DFT results

Crystal & Symmetry & System & Functional & Remark & Highest phonon wavenumber at q = 0 (without LO–TO splitting) [cm-1] \\
\hline
In$_3$Al$_3$NP$_5$ & P3m1 & +1.5% uniaxial strain along [1-100] & GGA-PBEsol & without LO-TO splitting & 510 \\
Ca$_2$Mg$_2$Au$_4$AlGa & C222 & -4.5% biaxial strain in the (010) plane & PET-OMat-S (machine-learned potential) & without LO-TO splitting & 333 \\
fluorite-type platinum dialuminide & - & +3.38% shear strain between [001] and [110] & r2SCAN meta-GGA & without LO-TO splitting & 299 \\
TaTiGe$_2$ & P2/m & - & GGA-PBEsol & without LO-TO splitting & 295 \\